RPBE at r²SCAN's lattice gives S on As's site next to a vacancy of In in CuAu-I ordered InGaAs2 (P-4m2) (In and Ga in alternate (001) planes (the real alloy is mostly random), charge -2, Cs symmetry) a mean distance from S to 2 Ga neighbours (for the defect's S, 64-site cell, one k-point) of 2.417 Å.